harmonic transition-state theory on r2SCAN+rVV10//rev-vdW-DF2 run on Ir(100)-mediated conversion of Ir(cyclo[C(CH₂)CHCHCHCH])(1,3-CHD)* to Ir(1,3-CHD)* and cyclo[C(CH₂)CHCHCHCH]*, chd: 1,3-cyclohexadiene (remark: the same calculation in rev-vdW-DF2 missed its lab check on barriers; an adsorbate's ring lies on the surface, and has nearly left its metal; the barrier may be far too high, as the path may not begin at the reactant's lowest pose) finished: log10 of the rate constant of the forward reaction in s⁻¹ at 200 °C = -0.5, log10 of the rate constant of the forward reaction in s⁻¹ at 300 °C = 1.7, log10 of the rate constant of the forward reaction in s⁻¹ at 400 °C = 3.3
harmonic transition-state theory on RPBE//rev-vdW-DF2 run on Co(CH₃C(O)CC(CH₃)O)* dissociating to Co* + CH₃C(O)CC(CH₃)O* on CoSi₂(110) terminated by both Co and Si (remark: the barrier may be too low, as DFT didn't follow the whole path) finished: log10 of the rate constant of the forward reaction in s⁻¹ at 200 °C = 10.9, log10 of the rate constant of the forward reaction in s⁻¹ at 300 °C = 11.2, log10 of the rate constant of the forward reaction in s⁻¹ at 400 °C = 11.5
harmonic transition-state theory on r2SCAN+rVV10//rev-vdW-DF2 run on SiH₂Cl₂* → SiH₂Cl* + Cl* on Ni/Si-terminated NiSi(111) with 1.3 iPr-amd per nm², 1.54 nm² cell, iPr-amd: N,N'-diisopropylacetamidinate (remark: the same calculation in rev-vdW-DF2 missed its lab check on clean surfaces' barriers) finished: log10 of the rate constant of the forward reaction in s⁻¹ at 200 °C = 6.4, log10 of the rate constant of the forward reaction in s⁻¹ at 300 °C = 7.3, log10 of the rate constant of the forward reaction in s⁻¹ at 400 °C = 8.0, log10 k_b (s⁻¹ per site, unit coverages) at 300 °C = -4.1, common logarithm of the reaction probability per surface collision from the gas phase at 300 °C, layer blocking not included = -4.0
harmonic transition-state theory on r2SCAN+rVV10//rev-vdW-DF2 run on Al–N(CH₃)₂ bond scission in Al(N(CH₃)₂)(Me-amd)* yielding Al(Me-amd)* + N(CH₃)₂* on RuAl(110) with Al/Ru termination, Me-amd: N,N'-dimethylacetamidinate (remark: the same calculation in rev-vdW-DF2 missed its lab check on barriers; the slab's lower magnetic state isn't used) finished: log10 of the rate constant of the forward reaction in s⁻¹ at 200 °C = 5.2, log10 of the rate constant of the forward reaction in s⁻¹ at 300 °C = 6.6, log10 of the rate constant of the forward reaction in s⁻¹ at 400 °C = 7.6, log10 k_b (s⁻¹ per site, unit coverages) at 300 °C = 9.8